Computed values

[r²SCAN] FeZn3 (R-3m): bulk modulus = 117 GPa